First-principles data

rev-vdW-DF2 predicts that an ordered monolayer of the phosphonic acid C4H11O3P (R-PO(OH)2 → RPO3H* + ½ H2, R = butyl) on (111) face of bare aluminum (packing density 4.84 molecules/nm², 1 per supercell) (remark: this kind of calculation missed its lab check; such changes were mostly too negative; a thicker slab binds a little more weakly) has a Φ_coated − Φ_uncoated of -2.14 eV.
optB88-vdW on rev-vdW-DF2 geometries gives an ordered monolayer of the amine C4H11N (R-NH2 → RNH2*, R = butyl) on bare wurtzite ZnO(10-10) (4.47 molecules per nm², 3 per cell) (remark: this kind of calculation missed its lab check; such changes were mostly too negative) a coating-induced work function change Δφ from the vacuum level shift under flat-band conditions of -2.60 eV.